First-principles data

Within DFT-r2SCAN, a Zn atom (neighbours O at 1.92, 1.92 and 1.96 Å; nearest metal Ga at 2.66 Å; 2.22 Å from the defect) at an O vacancy holding one H (charge 0; as H on metal; the missing O was bonded to 2 In and 2 Zn; nearest metals In at 2.0 Å, Zn at 2.2 Å, Zn at 2.2 Å, In at 2.2 Å and Ga at 2.7 Å) in amorphous InGaZnO4 with a low mass density of 5.24 g cm⁻³ (remark: a learned potential made the glass; it may ionize in a larger cell; this form is never the stable one in HSE06) is found to have a net s spin on the atom (in its PAW sphere) of 0.035 electrons, a net p spin on the atom (in its PAW sphere) of 0.039 electrons and a net d spin on the atom (in its PAW sphere) of 0.035 electrons.